Within ωB97M-V//r2SCAN+rVV10 with a CCSD(T) cluster correction, the reaction O-H* + (O)2AlEt* → (O)3Al* + C2H6 (later ligand exchange; following O-H* + AlEt3 → O-AlEt2* + C2H6 and then O-H* + O-AlEt2* → (O)2AlEt* + C2H6; the grafted Al is bonded to two O of the surface) on amorphous SiO2 with 4.1 OH per nm² (1.45 nm² cell) (remark: r2SCAN+rVV10 missed its lab check on barriers; may be largely strain; one patch of a glass that a learned potential made) is found to have a barrier height of 1.60 eV.
The reaction SiH3CH3(g) → SiH2CH3* + H* (dissociative adsorption) at two bonded surface atoms (bare Ge and bare Ge) on otherwise hydrogen-covered germanium (110) surface (surface cell area 1.36 nm²) was studied in HSE06-D3(BJ)//r2SCAN+rVV10 with a CCSD(T) cluster correction (remark: r2SCAN+rVV10 missed its lab check on barriers), where its energy barrier measured from the adsorbed state equals 0.87 eV, its saddle-point energy relative to the separated reactants equals 0.43 eV, its reverse barrier equals 2.21 eV and its overall reaction barrier, maximum energy rise from any state to a subsequent state equals 0.87 eV.
Within RPBE//r2SCAN+rVV10, the reaction SiH2Cl2(g) → SiH2Cl* + Cl* (dissociative adsorption) at the two atoms of one dimer (bare Ge and bare Ge) on otherwise hydrogen-covered Si₀.₇₅Ge₀.₂₅(001)-(2×1) surface, epitaxially strained to the Si lattice parameter (−1.0%) (surface cell area 2.36 nm²) (remark: r2SCAN+rVV10 missed its lab check on barriers; one random arrangement of the alloy) is found to have an energy barrier measured from the adsorbed state of 0.50 eV, a saddle-point energy relative to the separated reactants of 0.58 eV, a reverse barrier of 1.38 eV and an overall reaction barrier, maximum energy rise from any state to a subsequent state of 0.58 eV.
Within r2SCAN+rVV10, the etch step (*Ge)2(*GeH)SiH + HCl(g) → (*Ge)2SiHCl + *GeH2 (HCl breaking the Si-Ge dimer bond; Ge in place of three of the site's Si neighbours) on Si(100)-(2×1) passivated with one H per dimer atom (two per dimer) (surface unit cell of 1.18 nm²) (remark: this method missed its lab check on barriers) is found to have an energy barrier from the adsorbed state of 1.31 eV, a transition-state energy vs. reactants at infinite separation of 1.18 eV, a reverse barrier of 2.01 eV and an overall activation energy, taken as the largest climb from any state to a later one of 1.31 eV.
Within ωB97M-V//r2SCAN+rVV10, the reaction N-H* + Sn(NMe2)4 → N-Sn(NMe2)3* + HNMe2 (first ligand exchange) on β-Si₃N₄(0001) with mixed NH₂ (6.0 per nm²) and NH (6.0 per nm²) termination (surface cell area 1.50 nm²) (remark: r2SCAN+rVV10 missed its lab check on barriers; a higher saddle may lie on the way) is found to have an energy barrier measured from the adsorbed state of 1.19 eV, a saddle-point energy relative to the separated reactants of 0.25 eV and an E_a,rev (from adsorbed products) of 0.61 eV.
Within rev-vdW-DF2//r2SCAN+rVV10, the reaction MoO2Cl2 → MoOCl2* + O* on clean (0001) surface of cobalt (0.84 nm² surface unit cell) (remark: r2SCAN+rVV10 missed its lab check on barriers) is found to have a reaction barrier from the adsorbed state of 0.76 eV and an E_TS − E(separated reactants) of -1.46 eV.
Within RPBE//r2SCAN+rVV10, the reaction SiH3* + H* → SiH2* + H2(g) (elimination from an adsorbed fragment; the group's H leaves with the other site's H) at two neighbouring top atoms (C-SiH3 and C-H) on 4H-SiC(0001̄) passivated with hydrogen except at the sites involved (0.98 nm² surface cell) (remark: not checked against measurements) is found to have an activation energy E_a of 3.53 eV and an activation barrier for the reverse reaction, starting from the adsorbed products of 1.87 eV.
Within HSE06-D3(BJ)//r2SCAN+rVV10 with a ωB97M-V cluster correction, the reaction SiHCl3(g) → SiHCl2* + Cl* (dissociative adsorption) at the two atoms of one dimer (bare Si and bare Si) on Si₀.₂₅Ge₀.₇₅(001)-(2×1) with H background coverage around the reaction site (surface cell area 2.51 nm²) (remark: r2SCAN+rVV10 missed its lab check on barriers; one random arrangement of the alloy) is found to have an energy barrier measured from the adsorbed state of 0.25 eV, a saddle-point energy relative to the separated reactants of -0.27 eV, a reverse barrier of 2.24 eV and an overall reaction barrier, maximum energy rise from any state to a subsequent state of 0.25 eV.
The reaction AsH3(g) → AsH2* + H* (dissociative adsorption) at neighbouring atoms of two dimers in one row (bare Ge and bare Ge) on clean Si(001)-(2×1) (surface cell area 2.36 nm²) was studied in RPBE//r2SCAN+rVV10 (remark: r2SCAN+rVV10 missed its lab check on barriers; a state with two lone dangling bonds may have a lower, spin-polarized form), where its energy barrier measured from the adsorbed state equals 0.49 eV, its saddle-point energy relative to the separated reactants equals 0.21 eV and its reverse barrier equals 1.05 eV.
The reaction O-H* + Sn(NMe2)4 → O-Sn(NMe2)3* + HNMe2 (first ligand exchange) on hydroxylated monoclinic-phase HfO₂ (001), bridging OH site density 7.6 per nm² (surface cell area 1.06 nm²) was studied in ωB97M-V//r2SCAN+rVV10 (remark: r2SCAN+rVV10 missed its lab check on barriers; a barrierless path may exist; crowded by its periodic images), where its energy barrier measured from the adsorbed state equals 0.05 eV, its saddle-point energy relative to the separated reactants equals -2.03 eV and its E_a,rev (from adsorbed products) equals 0.22 eV.
The ligand transfer F* + AlCl(CH3)2 → Cl* + AlF(CH3)2, which hands Cl to a top Al atom (originally bonded to 3 O and 3 F; already with 1 Cl in place of as many F) on fluorinated α-Al2O3(0001), with 15.3 F per nm² (1.37 nm² cell) was studied in rev-vdW-DF2//r2SCAN+rVV10 (remark: r2SCAN+rVV10 missed its lab check on barriers; a lower path may exist; a surface atom is also pulled from its site), where its energy barrier from the adsorbed state equals 1.39 eV, its transition-state energy vs. reactants at infinite separation equals 1.05 eV and its reverse activation energy from an intermediate equals 0.79 eV.
Within r2SCAN+rVV10, the reaction [C4H8S]H* + RuO4 → [C4H8S]ORuO2(OH)* at a full inhibitor layer of butanethiol (bound by BuSH → C4H9S* + ½ H2; 6.1 per nm²) on clean (111) surface of copper (1.48 nm² surface unit cell) (remark: not checked against measurements; an unconfirmed saddle; the adsorbed precursor is ionized, so this holds only at about one per cell) is found to have a reaction barrier from the adsorbed state of 1.31 eV.
The etch step *MoCl3 + *Cl → MoCl4(g) (the Mo is an adatom, and takes Cl from the terrace) on Mo(110) with a terrace Cl density of 5.4 per nm² (surface unit cell of 1.12 nm²) was studied in RPBE//r2SCAN+rVV10 (remark: not checked against measurements; a structure isn't fully relaxed; its electronic state is in doubt), where its activation energy barrier equals 0.22 eV and its reverse activation barrier relative to the adsorbed products equals 0.55 eV.
The reaction Si(nPr)Cl3 → SiC3H7Cl* + Cl* + Cl* (in which further bonds part too; Si(nPr)Cl3 = trichloro(propyl)silane) on clean (0001) surface of ruthenium (1.01 nm² surface unit cell) was studied in RPBE//r2SCAN+rVV10 (remark: r2SCAN+rVV10 missed its lab check on barriers), where its reaction barrier from the adsorbed state equals 0.63 eV and its E_TS − E(separated reactants) equals 1.38 eV.